Calculated properties

Crystal & Method & Result \\
\hline
Cu: the Cu(111) surface with 1 Cl, 2 Cu and 1 S added, structure 571012 & DFT (r2SCAN) & relative energy (starting structure = 0) -0.69 eV \\
H3CO–Si(O)(O)–CH2–Si–Br dimers at +1% strain & DFT-PBE & ΔE(strain + steric) 1.25 eV per dimer \\